Simulation summary

PET-OMAD-S (machine-learned potential) run on tetragonal SrZn2AlGe (space group I4mm, No. 107) finished: cell volume per atom = 20 Å³/atom
HSE06 run on CoPt3 (space group Pm-3m), +3.6% shear strain between [110] and [001] finished: computed E_gap = 0.0 eV
r²SCAN run on tetragonal AlBN2 (space group P-4m2, No. 115) finished: lattice parameter a = 2.801 Å, c = 4.112 Å, theoretical density = 3.386 g cm⁻³, average nearest-neighbor distance = 1.695 Å, shortest Al–X distance (X in the first shell) = 1.835 Å, maximum distance from Al to its first-shell neighbors = 1.835 Å
PET-MAD-S 1.6 (machine-learned potential) run on hexagonal Hf4AlPC2 (space group P-6m2, No. 187) finished: formation energy from the elements = -1.0 eV per atom
AM05 run on tetragonal VMnRu2 (space group P4/mmm, No. 123) (remark: doubtful: it includes the strain energy of another functional's geometry) finished: formation energy from the elements = -0.1 eV per atom
PBEsol run on orthorhombic CsKAuP (space group Ama2, No. 40) finished: lowest optical-branch frequency at the BZ center (negative for an imaginary mode) = 39.64 cm⁻¹
r2SCAN+D4 run on 2H-SiC (space group P63mc, No. 186), +3% shear strain between [1-100] and [11-20] finished: lowest optical-branch frequency at the BZ center (negative for an imaginary mode) = 268.3 cm⁻¹, direction-averaged optical dielectric constant = 6.579, long-wavelength index of refraction (isotropic average) = 2.565; vs measured: unstrained SiC (2H, P63mc): electronic permittivity = 6.84 (along c), refractive index = 2.6686 (at 500 nm)
HSE06 run on trigonal HfNi2P2 (space group P-3m1, No. 164) finished: formation energy from the elements = -0.9 eV per atom
optB88-vdW run on monoclinic ScSb2Se2S2Br (space group C2/m, No. 12) finished: computed E_gap = 1.2 eV
PET-OMAD-S+D3(BJ) (machine-learned potential) run on Al3PSb2 (space group I-4m2), -1% biaxial strain in the (110) plane finished: cell volume per atom = 25 Å³/atom
HISS run on hexagonal VFeSb (space group P63/mmc, No. 194), -1.5% uniaxial strain along [1-100] finished: computed E_gap = 0.0 eV
PBEsol+SOC run on rhombohedral ordered Sn0.2Ge0.8 (space group R3m, No. 160), +1.6% uniaxial strain along [0001] finished: density of electronic states g(E) within roughly 0.2 eV on either side of the Fermi level = 0.064 states/eV per atom
PBEsol run on monoclinic Li2PtO3 (space group C2/m, No. 12), at 15 GPa finished: lowest optical-branch frequency at the BZ center (negative for an imaginary mode) = 162.5 cm⁻¹, direction-averaged optical dielectric constant = 5.530, long-wavelength index of refraction (isotropic average) = 2.352
vdW-DF-C09 run on tetragonal Ta2Ru (space group I4/mcm, No. 140) (remark: doubtful: it includes the strain energy of another functional's geometry) finished: formation energy from the elements = -0.1 eV per atom
PET-OMAD-S (machine-learned potential) run on rhombohedral ordered Sn0.6Si0.1Ge0.3 (space group R3m, No. 160) finished: c44 = 18.43 GPa, highest zone-center phonon frequency of the computed cell = 348.7 cm⁻¹, excess enthalpy over a mechanical mixture of R3m Sn3Ge2 and R3m Sn3Si2 = -0.374 meV per atom, Poisson's ratio (Voigt–Reuss–Hill average) = 0.301, empirically estimated Vickers hardness = 3.284 GPa, vL (polycrystal) = 3.759 km/s
PBEsol run on pyrochlore Lu2Ti2O7 (space group Fd-3m), +1% biaxial strain in the (001) plane finished: ΔE vs. the undeformed cell = 2.785 meV per atom, ⟨σ∥⟩ (tension positive) = 3.921 GPa